Simulation summary

| formula | space group | system | theory | theoretical electronic band gap [eV] |
|---|---|---|---|---|
| intermetallic TaNb₂ | - | thin (001)-oriented layer, thickness ~10 Å, Ni replacing the outermost Nb atoms | DFT-PBEsol | 0.00 |
| barium scandium arsenide BaScAs | No. 129 | (101) facet, 4.0 Å slab | DFT-PBEsol | 0.00 |
| platinum cobalt germanide PtCoGe | No. 156 | (11-20) facet, 8.1 Å slab | DFT-HSE06 | 0.00 |
| intermetallic Sc₃Ir₂Co (010) surface | No. 65 | 6.7 Å slab | DFT-HSE06 | 0.00 |